Simulation summary

compound & case & functional & result \\
\hline
C$_2$H$_5$(ads) on PF$_3$-precovered Ru(0001) with a PF$_3$ areal density of 2.9 × 10^14 cm⁻² & lateral cell area: 1.02 nm² & rev-vdW-DF2 & shortest bond from adsorbate C to surface Ru 2.17 Å; shortest bond from adsorbate H to surface Ru 1.98 Å; longest C-H bond length within the adsorbate 1.16 Å; C-C bond length within the adsorbate 1.54 Å \\
CCHCHCHCHC/RuAl(110) with mixed Al/Ru termination & - & rev-vdW-DF2 & shortest bond from adsorbate C to surface Ru 1.88 Å; shortest bond from adsorbate C to surface Al 2.52 Å; longest C-C bond length within the adsorbate 1.52 Å \\